| formula | symmetry | method | result |
|---|---|---|---|
| MgBeSn2P4 | I-4, tetragonal | DFT-HSE06 | calculated energy band gap 1.88 eV |
| Al2SbP | P-4m2, tetragonal | DFT-r2SCAN | ε_elec from r2SCAN 8.93 |
| LuScN2 | R-3m | DFT-r2SCAN | calculated density 8.31 g cm⁻³; formation energy ΔEcp relative to the most competing phases 25 meV/atom; energy of cohesion 6.56 eV/atom |
| BaMg12 | I4/mmm, tetragonal | r²SCAN+rVV10 | magnetic moment per atom 0.00 μB/atom |